Computed values

| Compound | Symmetry | Case | Functional | Remark | Result |
|---|---|---|---|---|---|
| B2 rhodium aluminide | - | biaxially strained by +2% in the (111) plane | DFT (LDA) | - | lowest optical phonon at the zone centre (negative if imaginary) 259.9 cm⁻¹ |
| CaZnSn | P63mc, no. 186 | - | DFT (r2SCAN) | - | lowest optical phonon at the zone centre (negative if imaginary) 90.08 cm⁻¹ |
| In2Ga4AlP7 | Imm2, no. 44 | - | DFT-PBEsol | - | lowest optical phonon at the zone centre (negative if imaginary) 50.26 cm⁻¹ |
| Na2ThPbSeS3 | Pm, no. 6 | - | DFT-PBEsol | - | lowest optical phonon at the zone centre (negative if imaginary) 42.56 cm⁻¹; mean electronic relative permittivity 6.428; long-wavelength refractive index (mean over directions) 2.535 |
| RbTaF6 (rubidium hexafluorotantalate(V)) | Fm-3m, no. 225 | uniaxial strain ∥ [001]: +1% | DFT (r2SCAN) | - | lowest optical phonon at the zone centre (negative if imaginary) 14.85 cm⁻¹; mean electronic relative permittivity 1.650; long-wavelength refractive index (mean over directions) 1.284; birefringence (extraordinary less ordinary index) -0.001 |
| ScRhNiLi | F-43m, no. 216 | using the ScRhNiZn cell parameters | DFT (r2SCAN) | - | lowest optical phonon at the zone centre (negative if imaginary) 146.9 cm⁻¹ |
| CsK2AsO4 | I-42m, no. 121 | - | r2SCAN+D4 | - | lowest optical phonon at the zone centre (negative if imaginary) 53.72 cm⁻¹; mean electronic relative permittivity 2.559; long-wavelength refractive index (mean over directions) 1.600; birefringence (extraordinary less ordinary index) 0.000 |
| ErTlSe2 | R-3m, no. 166 | - | SevenNet-l3i5 (machine-learned potential) | - | lowest optical phonon at the zone centre (negative if imaginary) 35.49 cm⁻¹ |
| InSn | P4/mmm, no. 123 | uniaxial strain ∥ [100]: +1% | DFT (r2SCAN) | doubtful: the k-mesh, or the interpolation on it, may be too coarse | lowest optical phonon at the zone centre (negative if imaginary) -26.52 cm⁻¹ |
| Ruddlesden–Popper K2SrTa2O7 | - | at 3 GPa | DFT-PBEsol | - | lowest optical phonon at the zone centre (negative if imaginary) 67.56 cm⁻¹; mean electronic relative permittivity 4.208; long-wavelength refractive index (mean over directions) 2.051; birefringence (extraordinary less ordinary index) -0.126 |
| NbPt3 | Pm-3m, no. 221 | using the NbCo3 cell parameters | N12 | - | lowest optical phonon at the zone centre (negative if imaginary) 201.0 cm⁻¹ |
| SrTiPt2Ga | I-4m2 | -1% biaxial strain in the (001) plane | HISS | - | lowest optical phonon at the zone centre (negative if imaginary) 95.05 cm⁻¹ |
| delafossite PdCoO2 | - | biaxially strained by +0.8% in the (10-10) plane | PET-OMat-S (machine-learned potential) | - | lowest optical phonon at the zone centre (negative if imaginary) 154.2 cm⁻¹ |
| Ta3AlC2 | P63/mmc | - | hybrid DFT (HSE06) | - | lowest optical phonon at the zone centre (negative if imaginary) 50.74 cm⁻¹ |
| Rb2InScS4 | P-3m1, no. 164 | - | PET-MAD-S 1.6 (machine-learned potential) | - | lowest optical phonon at the zone centre (negative if imaginary) 48.01 cm⁻¹ |
| α-germanium(II) telluride | - | uniaxial strain ∥ [1-100]: -1% | DFT-PBEsol | - | lowest optical phonon at the zone centre (negative if imaginary) 75.08 cm⁻¹ |